Calculated properties

Within r²SCAN+rVV10, monoclinic Na2CeSnSe4 [P2/m, no. 10] is found to have a plasma frequency of 1.87 eV, a rms Fermi velocity of 1.73 ×10⁵ m/s, a resistivity times mean free path of 39.8 ×10⁻¹⁶ Ω m², a lowest plasma frequency of 1.13 eV, a highest plasma frequency of 2.41 eV and a resistivity times mean free path along best axis of 26.9 ×10⁻¹⁶ Ω m².

rhombohedral Ca4ScTa3N8 [R-3m, no. 166] was studied in r²SCAN, where its width of hyperbolic range equals 0.00 eV and its mean interband ε2 from 800 to 2500 nm equals 2.8.